Crystal; Space group; Method; Remark; Result; experimental value
TaWSe4; Cmmm; LDA; doubtful: it includes the strain energy of another functional's geometry; formation energy from the elements -0.29 eV per atom; -
tetragonal O₃W; P4/nmm; PBEsol; -; bulk modulus B0 187 GPa; O3W (P21/c): bulk modulus 27 GPa